r2SCAN predicts that monazite-type bismuth(III) phosphate has a stiffness matrix element C46 of -13.0 GPa.
r2SCAN predicts that La5In (Cmmm) has a stiffness matrix element C44 of 21.7 GPa, a stiffness matrix element C55 of 29.4 GPa and a stiffness matrix element C66 of 15.2 GPa.
r2SCAN predicts that MgNi4P2 (P4_2/mnm) has a stiffness matrix element C11 of 239 GPa, a stiffness matrix element C12 of 131 GPa, a stiffness matrix element C13 of 144 GPa, a stiffness matrix element C33 of 265 GPa, a stiffness matrix element C44 of 72.9 GPa and a stiffness matrix element C66 of 70.9 GPa.
r²SCAN+rVV10 gives Hg3Te2S (Cmc2_1) a stiffness matrix element C44 of 11.0 GPa, a stiffness matrix element C55 of 10.6 GPa and a stiffness matrix element C66 of 11.7 GPa.
r2SCAN gives CuGe (P63/mmc) a stiffness matrix element C11 of 146 GPa, a stiffness matrix element C12 of 114 GPa, a stiffness matrix element C13 of 62.5 GPa, a stiffness matrix element C33 of 201 GPa and a stiffness matrix element C44 of 56.4 GPa.
r2SCAN gives Rb2Pt(IO3)6 (R-3) a stiffness matrix element C15 of 3.4 GPa.
r²SCAN+rVV10 gives C2H10CeCl3O3 (P-1) a stiffness matrix element C11 of 37.4 GPa, a stiffness matrix element C12 of 20.1 GPa, a stiffness matrix element C13 of 8.4 GPa, a stiffness matrix element C22 of 46.9 GPa, a stiffness matrix element C23 of 11.8 GPa and a stiffness matrix element C33 of 22.4 GPa.
r2SCAN predicts that Sr3CuNb2O9 (C2/m) has a stiffness matrix element C44 of 59.1 GPa, a stiffness matrix element C55 of 58.6 GPa, a stiffness matrix element C66 of 71.2 GPa, a stiffness matrix element C15 of 18.9 GPa, a stiffness matrix element C25 of 11.3 GPa and a stiffness matrix element C35 of 32.3 GPa.
r²SCAN+rVV10 predicts that C14H4S12 (P-1) has a stiffness matrix element C11 of 36.5 GPa, a stiffness matrix element C12 of 6.8 GPa, a stiffness matrix element C13 of 15.6 GPa, a stiffness matrix element C22 of 25.4 GPa, a stiffness matrix element C23 of 6.9 GPa and a stiffness matrix element C33 of 26.1 GPa.
r2SCAN gives Rb(HF)(H2PO4) (Pna2_1) a stiffness matrix element C11 of 48.8 GPa, a stiffness matrix element C12 of 26.9 GPa, a stiffness matrix element C13 of 13.6 GPa, a stiffness matrix element C22 of 41.4 GPa, a stiffness matrix element C23 of 18.7 GPa and a stiffness matrix element C33 of 33.3 GPa.
r2SCAN gives W7Mo5 (C2/m) a stiffness matrix element C46 of 0.2 GPa.
r²SCAN+rVV10 gives difluorophenol (P2_12_12_1) a stiffness matrix element C11 of 17.9 GPa, a stiffness matrix element C12 of 11.3 GPa, a stiffness matrix element C13 of 16.2 GPa, a stiffness matrix element C22 of 19.1 GPa, a stiffness matrix element C23 of 11.6 GPa and a stiffness matrix element C33 of 15.7 GPa.